Computed values

compound	space group	system	method	volume [Å³/atom]
MgLu2Se4	Fd-3m	-	PET-OMat-S (machine-learned potential)	27.3
BaCaNb2O6	P4/mmm	-	PET-OMat-S (machine-learned potential)	13.8
CdHgTe2	P-6m2	started as P-6m2	PBE	36.1
Li2Ag	P6/mmm	-	PBEsol	15.6